Simulation summary

At the HSEsol level, a W dopant on a Mo site in niobium molybdenum aluminum carbide Nb2Mo2AlC3 (P63/mmc) (6.25% W) shows an average DOS within approximately ±0.4 eV of the Fermi level of 0.350 states/eV per atom.

According to r2SCAN+D3(BJ), FGaS (P3m1) has a length of lattice vector a of 3.635 angstrom, a lattice constant c of 5.015 angstrom, a density of 3.495 g/cm^3, an average nearest-neighbor distance of 1.934 angstrom and an average interlayer spacing of 5.015 angstrom.

At the HISS level, the (1 0 0) surface of ordered Hf0.5Zr0.5AsS (Imm2) (3.6 Å film) shows an ionization energy of 4.0 eV.

According to r²SCAN, As substituting for Te in KTlTe2 (I4/mcm) (1 in 16) has a substitution energy E_sub of 1.6 eV.

According to r²SCAN, the tantalum niobium oxide TaNbO5 (P4/nmm) has a density of 5.936 g/cm^3, an average nearest-neighbor distance of 1.842 angstrom, a length of lattice vector a of 7.058 angstrom, a lattice constant c of 3.974 angstrom and a Nb–neighbour distance averaged over the 4 closest atoms of 1.845 angstrom.

At the PBEsol level, the (1 0 1) surface of Mn-Fe-Al compound MnFe2Al3 (P4/mmm) (10.8 Å film) shows an average nearest-neighbor distance of 2.416 angstrom, a separation of the film's two opposite outermost atomic planes of 9.768 angstrom and a minimum nearest-neighbour distance of 2.358 angstrom.

At the vdW-DF2 level, a Cd dopant on an Au site in Ca-Au-Zn compound CaAuZn3 (C2/c) (1 in 6) (remark: doubtful: it includes the strain energy of another functional's geometry) shows a substitution energy E_sub of 1.1 eV.

At the r2SCAN+SOC level, TaTi3C4 (Pm-3m) shows an average DOS within approximately ±0.4 eV of the Fermi level of 0.238 states/eV per atom.